{"compound": "K₂CdPbO₄", "space_group": "P2/m", "system": "neutral K vacancy defect (site 2 of 2), 32-atom cell, from the pure elements", "method": "r2SCAN+rVV10", "remark": "doubtful: it includes the strain energy of another functional's geometry", "formation energy [eV]": 3.69}
{"compound": "Zr₄GaSnC₂", "space_group": "P6̄m2", "system": "neutral Sn-on-Ga antisite defect, 32-atom cell, from the pure elements", "method": "r2SCAN", "formation energy [eV]": -0.28}
{"compound": "In8P7As", "space_group": "Pmmm", "system": "neutral As-on-In antisite (site 3 of 4), 32-atom cell, from the pure elements", "method": "PET-MAD-S 1.6 (machine-learned potential)", "formation energy [eV]": 0.68}
{"compound": "Ga2AlNP2", "space_group": "Cm", "system": "neutral Ga-on-Al antisite (next to 1 N), 36-atom cell, from the pure elements", "method": "rev-vdW-DF2", "remark": "doubtful: it includes the strain energy of another functional's geometry", "formation energy [eV]": 0.61}
{"compound": "Mo₃Ag", "space_group": "Cmmm", "system": "neutral Ag-on-Mo antisite defect (8-fold site), 36-atom cell, Mo-rich", "method": "r2SCAN", "remark": "doubtful", "formation energy [eV]": 1.18}
{"compound": "HfTeSe₄", "space_group": "C2/m", "system": "neutral Te vacancy defect, 36-atom cell, from the pure elements", "method": "PET-OMAD-S+D3(BJ) (machine-learned potential)", "remark": "doubtful: the cell, or its vacuum, may be too small for this result", "formation energy [eV]": 1.15}
{"compound": "Ti3WAl2C2", "space_group": "P3m1", "system": "neutral W-on-Al antisite (next to 6 Al and 6 Ti), 32-atom cell, from the pure elements", "method": "AM05", "remark": "doubtful: it includes the strain energy of another functional's geometry", "formation energy [eV]": 2.30}
{"compound": "YPd₄Sb₂", "space_group": "P4₂/mnm", "system": "neutral Pd vacancy defect, 28-atom cell, from the pure elements", "method": "PBEsol", "formation energy [eV]": 1.07}
{"compound": "Ba₆RhPd₂Au", "space_group": "R3", "system": "neutral Pd vacancy defect (next to 6 Ba and 1 Rh), 30-atom cell, from the pure elements", "method": "r2SCAN", "formation energy [eV]": 0.72}
{"compound": "Y₂CS", "space_group": "R3̄m", "system": "neutral C-on-S antisite defect, 28-atom cell, from the pure elements", "method": "optB88-vdW", "remark": "doubtful: it includes the strain energy of another functional's geometry", "formation energy [eV]": 6.26}
{"compound": "NbMn₈Ru₃", "space_group": "P3m1", "system": "neutral Mn vacancy defect (site 1 of 4), 36-atom cell, from the pure elements", "method": "r2SCAN+rVV10", "remark": "doubtful: the reference from which the result counts may be unsound", "formation energy [eV]": 2.22}
{"compound": "Ce₄Rh₁₂Si", "space_group": "Im3̄m", "system": "neutral Rh vacancy defect (9-fold site), 34-atom cell, from the pure elements", "method": "HSE06", "remark": "doubtful: it includes the strain energy of another functional's geometry", "formation energy [eV]": 1.13}
{"compound": "ZrNbZn6", "space_group": "P4/mmm", "system": "neutral Zn vacancy (next to 4 Nb and 8 Zn), 32-atom cell, from the pure elements", "method": "PBEsol", "formation energy [eV]": 2.45}
{"compound": "Cu₉ZnGa₂", "space_group": "P4/mmm", "system": "neutral Zn vacancy defect, 48-atom cell, from the pure elements", "method": "GAM", "remark": "doubtful: it includes the strain energy of another functional's geometry", "formation energy [eV]": 1.64}
{"compound": "Sc₆Sb₃AsSe₂", "space_group": "C2/m", "system": "neutral Sb-on-Se antisite defect, 36-atom cell, from the pure elements", "method": "PBEsol", "formation energy [eV]": 1.53}
{"compound": "Ta₄CN", "space_group": "C2/m", "system": "neutral C vacancy defect, 36-atom cell, from the pure elements", "method": "HSE06", "remark": "doubtful: it includes the strain energy of another functional's geometry", "formation energy [eV]": 2.68}
{"compound": "Ga₅Al₃Se₄S₄", "space_group": "P3m1", "system": "neutral Ga-on-S antisite defect (site 2 of 4), 48-atom cell, from the pure elements", "method": "rVV10", "formation energy [eV]": 3.08}
{"compound": "WTi₂VC₄", "space_group": "R3̄m", "system": "neutral C vacancy defect (next to 3 Ti and 3 V), 32-atom cell, from the pure elements", "method": "r2SCAN", "formation energy [eV]": 0.66}
{"compound": "Ti2TaMo3", "space_group": "P3m1", "system": "neutral Ti-on-Ta antisite, 36-atom cell, from the pure elements", "method": "r2SCAN", "formation energy [eV]": 0.10}
{"compound": "Pb₃SnS₃Se", "space_group": "R3m", "system": "neutral Pb-on-Se antisite defect, 32-atom cell, from the pure elements", "method": "r2SCAN+rVV10", "formation energy [eV]": 3.21}
{"compound": "MnRuNiAl", "space_group": "F4̄3m", "system": "neutral Al-on-Ru antisite defect, 32-atom cell, from the pure elements", "method": "PBEsol", "formation energy [eV]": 0.47}
{"compound": "Pb₆S₄SeTe", "space_group": "Cm", "system": "neutral Pb vacancy defect (next to 1 S, 2 Se and 2 Te), 36-atom cell, from the pure elements", "method": "HSE06", "remark": "doubtful: it includes the strain energy of another functional's geometry", "formation energy [eV]": 1.85}
{"compound": "CsAuCdSe2", "space_group": "C2/m", "system": "neutral Au-on-Cd antisite, 30-atom cell, from the pure elements", "method": "r2SCAN", "formation energy [eV]": 2.26}
{"compound": "Ca₂Pt₆Si₃", "space_group": "P31m", "system": "neutral Ca vacancy defect, 33-atom cell, from the pure elements", "method": "MACE-MPA-0 (machine-learned potential)", "formation energy [eV]": 3.78}
{"compound": "Li₂SrAsH", "space_group": "Cmcm", "system": "neutral Sr vacancy defect, 40-atom cell, from the pure elements", "method": "r2SCAN", "formation energy [eV]": 3.80}
{"compound": "Ca₂Pt₄ZnSn₃", "space_group": "P4̄m2", "system": "neutral Sn vacancy defect (5-fold site), 30-atom cell, from the pure elements", "method": "HSE06", "remark": "doubtful: it includes the strain energy of another functional's geometry", "formation energy [eV]": 1.90}
{"compound": "PdAl₃", "space_group": "Pnma", "system": "neutral Al vacancy defect (site 1 of 2), 32-atom cell, Pd-rich", "method": "SCAN+rVV10", "remark": "doubtful: it includes the strain energy of another functional's geometry", "formation energy [eV]": 0.62}
{"compound": "CaLa₂Se₄", "space_group": "P2/m", "system": "neutral La vacancy defect (site 2 of 2), 28-atom cell, from the pure elements", "method": "r2SCAN", "formation energy [eV]": 9.30}
{"compound": "Cd₂Zn₃S₃Se₂", "space_group": "Cm", "system": "neutral Cd vacancy defect (next to 1 S and 3 Se), 30-atom cell, from the pure elements", "method": "r2SCAN+rVV10", "remark": "doubtful: it includes the strain energy of another functional's geometry", "formation energy [eV]": 3.24}
{"compound": "La₃CdAlS₇", "space_group": "P6₃", "system": "neutral Al self-interstitial, 24-atom cell, from the pure elements", "method": "r2SCAN+SOC", "remark": "doubtful: it includes the strain energy of another functional's geometry", "formation energy [eV]": 2.71}
{"compound": "CoIn₆", "space_group": "P4/mmm", "system": "neutral In vacancy defect (site 3 of 3), 28-atom cell, In-rich", "method": "PBEsol", "formation energy [eV]": 0.35}
{"compound": "Y₂MnSnO₆", "space_group": "R3", "system": "neutral O vacancy defect (site 2 of 2), 40-atom cell, from the pure elements", "method": "PBEsol", "formation energy [eV]": 4.79}